First-principles data

Substitutional titanium on the hafnium site in HfZrZn$_{4}$ (space group F$\bar{4}$3m) (1 in 4) was studied in PBEsol, where its density of states within about 0.4 eV of the Fermi level equals 0.752 states/eV per atom, its spin polarisation near the Fermi level equals -6.56 %, its net spin moment of the cell equals 6.206 μB and its largest spin moment on one atom equals 0.975 μB.

Within r2SCAN, the (100) surface plane of AgBGeO$_{4}$ (space group I$\bar{4}$) (4.9 Å film) is found to have a theoretical smallest direct gap of 2.923 eV.